According to PET-OMat-S (machine-learned potential), cubic SnFeMnTa (space group F-43m, no. 216) has a frequency of the lowest Γ-point optical mode (negative values denote imaginary frequencies) of 153.8 1/cm.
According to DFT-HSE06, the tetragonal Co3W(100) surface (space group I4/mmm, no. 139) (t_film = 3.6 Å) has a near-Fermi-level density of states (DOS, window half-width ≈ 0.2 eV) of 0.389 states/eV per atom, a spin polarisation of the electronic states near the Fermi level of 27.61 % and a largest on-site spin moment of 1.806 Bohr magnetons.
According to DFT-PBEsol, substitutional oxygen on the nitrogen site (O_N) (next to 2 Nb and 4 Zr) in tetragonal Nb2TiZr2N5 (space group I4mm, no. 107) (1/25 substitution) has a near-Fermi-level density of states (DOS, window half-width ≈ 0.4 eV) of 0.391 states/eV per atom.
At the BEEF-vdW level, the tetragonal Ni2ScGe2(100) surface (space group I4/mmm, no. 139) (t_film = 7.7 Å) shows a vacuum work function of 4.52 eV.